Calculated properties

crystal  space group  system  method  result
AlB2-type zirconium diboride  -  at p = 7.5 GPa  LDA  density of states N(E) averaged over approximately EF ± 0.2 eV 0.099 states/eV per atom
RuNi  P-3m1  -  PBEsol  density of states N(E) averaged over approximately EF ± 0.2 eV 1.447 states/eV per atom; mean carrier speed at the Fermi energy 2.753 10⁵ m/s
L12 LaTl3  Pm-3m  -  PBEsol  density of states N(E) averaged over approximately EF ± 0.2 eV 0.542 states/eV per atom; mean carrier speed at the Fermi energy 6.348 10⁵ m/s; Voigt–Reuss–Hill shear modulus 24.62 GPa; polycrystalline Young's modulus (Hill) 64.21 GPa; c11 80.49 GPa; c12 41.72 GPa
NTaV  P3m1  fixed TaNbN cell  AM05  density of states N(E) averaged over approximately EF ± 0.2 eV 0.502 states/eV per atom; mean carrier speed at the Fermi energy 4.315 10⁵ m/s
CaF2-type Ga2Pt  -  -  WC  density of states N(E) averaged over approximately EF ± 0.2 eV 0.383 states/eV per atom; mean carrier speed at the Fermi energy 10.50 10⁵ m/s
HfN3TiZr  I4mm  -  SCAN  density of states N(E) averaged over approximately EF ± 0.2 eV 0.334 states/eV per atom
LiGaSb  P63mc  on the lattice of LiGaGe  WC  density of states N(E) averaged over approximately EF ± 0.2 eV 0.448 states/eV per atom
Ru2Si  P-62m  -  LDA  density of states N(E) averaged over approximately EF ± 0.2 eV 0.744 states/eV per atom